DFT results

According to r²SCAN+rVV10, C12H12N2O2S (#2) has a bulk over shear modulus of 2.06, a longitudinal sound speed of 3.64 km/s, a transverse sound speed of 1.98 km/s, a mean sound speed of 2.20 km/s, a Debye temperature of 311 K and a minimum lattice thermal conductivity of 0.95 W/(m K).
According to r2SCAN, PtCu6Au (#123) (remark: metallic, and in good metals electrons carry most of the heat) has a bulk over shear modulus of 2.73, a longitudinal sound speed of 4.56 km/s, a transverse sound speed of 2.26 km/s, a mean sound speed of 2.54 km/s, a Debye temperature of 324 K and a minimum lattice thermal conductivity of 0.93 W/(m K).
At the r2SCAN level, Lu2Pd2Pb (#127) (remark: metallic, and in good metals electrons carry most of the heat) shows a bulk over shear modulus of 3.12, a longitudinal sound speed of 3.39 km/s, a transverse sound speed of 1.60 km/s, a mean sound speed of 1.81 km/s, a Debye temperature of 194 K and a minimum lattice thermal conductivity of 0.48 W/(m K).
According to r2SCAN, V4CuGaC2 (#187) (remark: metallic, and in good metals electrons carry most of the heat) has a bulk over shear modulus of 1.93, a longitudinal sound speed of 7.05 km/s, a transverse sound speed of 3.90 km/s, a mean sound speed of 4.34 km/s, a Debye temperature of 572 K and a minimum lattice thermal conductivity of 1.6 W/(m K).
At the r2SCAN level, BaAu2F8 (I422) shows a bulk over shear modulus of 2.81, a longitudinal sound speed of 2.66 km/s, a transverse sound speed of 1.31 km/s, a mean sound speed of 1.47 km/s, a Debye temperature of 165 K and a minimum lattice thermal conductivity of 0.42 W/(m K).
At the r2SCAN level, CoIrGa2 (P4/mmm) (remark: metallic, and in good metals electrons carry most of the heat) shows a bulk over shear modulus of 2.43, a longitudinal sound speed of 5.08 km/s, a transverse sound speed of 2.62 km/s, a mean sound speed of 2.94 km/s, a Debye temperature of 374 K and a minimum lattice thermal conductivity of 1.1 W/(m K).
At the r2SCAN level, Mg4In7Bi (#12) (remark: metallic, and in good metals electrons carry most of the heat) shows a bulk over shear modulus of 4.46, a longitudinal sound speed of 2.99 km/s, a transverse sound speed of 1.24 km/s, a mean sound speed of 1.40 km/s, a Debye temperature of 143 K and a minimum lattice thermal conductivity of 0.36 W/(m K).
At the r2SCAN level, V2FeRu3 (#123) (remark: metallic, and in good metals electrons carry most of the heat) shows a bulk over shear modulus of 2.25, a longitudinal sound speed of 6.41 km/s, a transverse sound speed of 3.38 km/s, a mean sound speed of 3.78 km/s, a Debye temperature of 475 K and a minimum lattice thermal conductivity of 1.3 W/(m K).